{"formula": "FrK3Se2", "sg": "Pmc2_1, No. 26", "xc": "r²SCAN+rVV10", "formation energy per atom [eV per atom]": -1.28}
{"formula": "LaMn2AsN2", "sg": "P2_1/m, No. 11", "xc": "r2SCAN", "DOS(EF) [per eV per atom]": 0.19}
{"formula": "Sc3Pt2Zn", "sg": "P-3m1, No. 164", "xc": "r2SCAN", "resistivity–mean free path product along the worst axis [×10⁻¹⁶ Ω m²]": 16.8}
{"formula": "Tl2CdInCl5", "sg": "Immm, No. 71", "xc": "r²SCAN+rVV10 shifted to the HSE06 gap", "long-wavelength limit of the optical refractive index n∞": 1.99, "ion-clamped dielectric constant": 3.96, "index of refraction n for 589 nm light": 2.06, "zero-frequency electronic birefringence Δn(0)": 0.046, "birefringence at a wavelength of 589 nm": 0.051, "νd": 20}
{"formula": "alpha-molybdenum(III) chloride", "xc": "r²SCAN+U+rVV10", "molybdenum 4d occupation number per atom": 4.5, "centre of gravity of the occupied Mo 4d states with respect to the top of the valence band [eV]": -2.61, "chlorine 3p occupation number per atom": 5.4, "centre of gravity of the occupied Cl 3p states with respect to the top of the valence band [eV]": -2.53}
{"formula": "MgAuZn2", "sg": "Cmcm, No. 63", "xc": "r2SCAN", "hyperbolic bandwidth [eV]": 0.00, "absorptive part ε2 of the interband dielectric function averaged from 800 to 2500 nm": 49}
{"formula": "Sc6Ni16Al7", "sg": "Fm-3m", "xc": "r2SCAN", "Bader volume averaged over Sc sites [Å³]": 11.5, "Bader volume averaged over Ni sites [Å³]": 17.3, "Bader volume averaged over Al sites [Å³]": 6.7}
{"formula": "Cu2CdSiTeSe3", "sg": "Cm, No. 8", "xc": "r2SCAN", "ratio of bulk modulus to shear modulus": 2.49, "longitudinal sound velocity [km s⁻¹]": 4.18, "transverse elastic wave velocity vt [km s⁻¹]": 2.14, "average sound velocity [km s⁻¹]": 2.39, "Debye temperature [K]": 248, "minimum lattice contribution to the thermal conductivity [W m⁻¹ K⁻¹]": 0.57}